{"formula": "K2LiCrH6", "sg": "P-3m1", "xc": "MACE-MPA-0 (machine-learned potential)", "C44 [GPa]": 1.91, "Voigt-Reuss-Hill Poisson ratio ν_VRH": 0.272, "v_L (polycrystal) [km/s]": 3.950, "S-wave velocity of the polycrystalline material [km/s]": 2.209, "elastic Debye temperature θ_D [K]": 303.7}
{"formula": "Cu2Te", "sg": "Cmcm", "case": "-2% biaxial strain in the (010) plane", "xc": "HSE06+D3(BJ)", "density of states within about 0.2 eV of the Fermi energy [states/eV per atom]": 0.323}
{"formula": "LiCd2GaS4", "sg": "I-4, no. 82", "xc": "PBEsol", "electron effective mass [m₀]": 0.21}
{"formula": "Ga4N2PAs", "sg": "P3m1, no. 156", "xc": "PBEsol", "volume per atom [Å³/atom]": 16.1}